DFT results

With TASK, we obtain for an As dangling bond (backed by two Ga) with O in place of the As near the interface of Al2O3 on As-terminated GaAs(001) (distance from interface 1 0.7 Å, within GaAs, upper (001) face ending in As and adjoining Al2O3) (remark: one site in one model; shallow levels aren't counted) a stable charge across the gap of GaAs of 0.00 e.